- Cu₂HgSnSSe₃ (Cm): HSE06 hybrid DFT calculated band gap 0.5 eV
- MgAl₂Se₄ (I4̄): r2SCAN meta-GGA lattice constant a 5.771 Å, lattice constant c 10.75 Å, density 3.657 g/cm³, mean distance to the nearest neighbour 2.424 Å